Calculated properties

CCHO/Mo(111) / rev-vdW-DF2 / Bader charge on the adsorbate (net): -1.66 e / ΔWF on adsorption, 1.2 nm² per adsorbate: -0.04 eV / maximum harmonic vibrational wavenumber of the adsorbate: 2987 cm^-1
SiCl4 adsorbed on OH-terminated amorphous Al2O3 (7.2 OH nm⁻²), associative (non-dissociative) adsorption at 0.90 nm⁻² / r2SCAN+rVV10 (remark: one small patch, and a learned potential made the glass; the surface is metastable, as it has a lower form; a bond of the surface opens) / Bader charge on the adsorbate (net, positive for electron loss): -0.01 e / E_vac(after adsorption) − E_vac(before adsorption): 0.93 eV
EtCp adsorbed on Ir(211) / rev-vdW-DF2 / Bader charge on the adsorbate (net): -0.12 e / ΔWF on adsorption, 1.09 nm² per adsorbate: -0.92 eV / maximum harmonic vibrational wavenumber of the adsorbate: 3094 cm^-1
CC(O)O/Ru(10-15) / rev-vdW-DF2 / Bader charge on the adsorbate (net): -1.26 e / ΔWF on adsorption, 1.35 nm² per adsorbate: 0.37 eV / maximum harmonic vibrational wavenumber of the adsorbate: 1230 cm^-1
HCO/Ni(111) / rev-vdW-DF2 / Bader charge on the adsorbate (net): -0.43 e / ΔWF on adsorption, 0.85 nm² per adsorbate: -0.10 eV / maximum harmonic vibrational wavenumber of the adsorbate: 2858 cm^-1
CH3CHOH/W(110) / rev-vdW-DF2 / Bader charge on the adsorbate (net): -0.51 e / ΔWF on adsorption, 1.14 nm² per adsorbate: -0.62 eV / maximum harmonic vibrational wavenumber of the adsorbate: 3533 cm^-1
atomic F adsorbed on fluorinated monoclinic ZrO2(001), with 7.5 bridging F per nm², 0.93/nm² coverage / r2SCAN+rVV10 / Bader charge on the adsorbate (net, positive for electron loss): -0.66 e / E_vac(after adsorption) − E_vac(before adsorption): 0.38 eV / adsorbate spin magnetic moment from Hirshfeld partitioning (absolute value): 0.06 Bohr magnetons
Mo(NtBu)2(NMe2)2 adsorbed on amorphous SiO2 with 4.1 F per nm², associative (non-dissociative) adsorption at 0.69 nm⁻² / r2SCAN+rVV10 (remark: one small patch, and a learned potential made the glass; the surface is metastable, as it has a lower form) / Bader charge on the adsorbate (net, positive for electron loss): 0.12 e / E_vac(after adsorption) − E_vac(before adsorption): -1.28 eV
AlH3(N(CH3)3) adsorbed on Al-terminated RuAl(100) precovered with 2.5 acac per nm², 1.61 nm² cell, acac: acetylacetonate / rev-vdW-DF2 / Bader charge on the adsorbate (net): -0.28 e / ΔWF on adsorption: -0.24 eV / maximum harmonic vibrational wavenumber of the adsorbate: 3064 cm^-1
atomic Cl adsorbed on Si-terminated NiSi2(111) precovered with 3.3 (EtCp) per nm², supercell area of 1.54 nm² / rev-vdW-DF2 (remark: the layer rearranges into a lower form than its reference; the search may have missed a lower arrangement of the layer) / Bader charge on the adsorbate (net): -0.73 e / ΔWF on adsorption: 0.10 eV / maximum harmonic vibrational wavenumber of the adsorbate: 288 cm^-1
TaCl5 adsorbed on bare β-Ga2O3(010), coverage 0.73 per nm², intact / r2SCAN+rVV10 (remark: partly dissociated, with a bond stretched by over 18%; the surface is metastable, as it has a lower form; at best metastable, as a reacted form is lower in r2SCAN+rVV10) / Bader charge on the adsorbate (net, positive for electron loss): 0.00 e / E_vac(after adsorption) − E_vac(before adsorption): 0.03 eV
Pt(MeCp)Me3 adsorbed on Si(111), with one H on each top Si atom, coverage 0.87 per nm², intact / r2SCAN+rVV10 / Bader charge on the adsorbate (net, positive for electron loss): -0.01 e / E_vac(after adsorption) − E_vac(before adsorption): -0.14 eV